{"compound": "NaCd2InSe2S2", "space_group": "Fmm2", "method": "ωB97X", "volume [Å³ per atom]": 27.8}
{"compound": "beta1-trinickel silicide", "system": "+2% uniaxial strain along [110], other dimensions held", "method": "GFN1-xTB (tight binding)", "lowest optical phonon at the zone centre (negative if imaginary) [cm⁻¹]": -83.80}
{"compound": "WZn₇", "space_group": "Fm3̄m", "method": "GGA-PBEsol", "resistivity at 300 K [μΩ cm]": 13.5}
{"compound": "Ta₂CoAl₃", "space_group": "R3̄m", "system": "+0.5% uniaxial strain along [11-20]", "method": "r²SCAN", "lowest optical phonon at the zone centre (negative if imaginary) [cm⁻¹]": 111.2}
{"compound": "Ga₂AlBN₄", "space_group": "P4̄2m", "method": "PET-OMat-S (machine-learned potential)", "bulk modulus [GPa]": 209}
{"compound": "BaCuSn", "space_group": "Imm2", "system": "on the lattice of BaAgSn", "method": "r²SCAN", "remark": "doubtful", "resistivity at 300 K [μΩ cm]": 100.1}
{"compound": "TlInCl₄Br₂", "space_group": "P1", "method": "PET-OMat-S+D3(BJ) (machine-learned potential)", "energy of formation [eV per atom]": -1.11}
{"compound": "ScZrIn", "space_group": "I4mm", "method": "PBEsol+SOC", "density of states within about 0.2 eV of the Fermi level [states/eV per atom]": 0.723, "mean Fermi velocity [10⁵ m/s]": 3.295}
{"compound": "EuMn₂Sb₂", "space_group": "P3̄m1", "method": "GGA-PBEsol", "remark": "not the ground state", "density [g/cm³]": 7.240, "mean distance to the nearest neighbour [Å]": 2.693, "lattice constant a [Å]": 4.218, "lattice constant c [Å]": 7.523, "mean distance from the Sb site to its 4 nearest neighbours [Å]": 2.603}
{"compound": "CaZrV₂O₈", "space_group": "I4̄m2", "method": "r²SCAN", "energy of formation [eV per atom]": -3.07}
{"compound": "TlMgScCl6", "space_group": "P312", "method": "r2SCAN+SOC", "hole mass (harmonic mean over directions) [m_e]": 0.760}
{"compound": "Sr₂MgS₃", "space_group": "P3̄m1", "method": "GGA-PBEsol", "mean electron mass [electron masses]": 0.42}